Simulation summary

Pb2Ba3CsF11 (space group Cm), element: F, temperature: 800, vacancies: 0 by PET-MAD corrected by r²SCAN, by classical dynamics → log10 tracer self-diffusion coefficient of fluorine at 800 K with no defects introduced (DFT-corrected force-field MD, value or upper bound) -5.09 cm²/s, log₁₀ of the 800 K F ionic conductivity σ (defect-free lattice, may be an upper limit) -0.17 log₁₀ of S/cm, Ea for F diffusion (perfect lattice, DFT-corrected MLIP-MD) 0.36 eV
BiPbKF6 (space group P-6) by PET-MAD corrected by r²SCAN, by classical dynamics (remark: an upper limit) → log10 tracer self-diffusion coefficient of fluorine at 800 K with no defects introduced (DFT-corrected force-field MD, value or upper bound) -7.48 cm²/s, log₁₀ of the 800 K F ionic conductivity σ (defect-free lattice, may be an upper limit) -2.51 log₁₀ of S/cm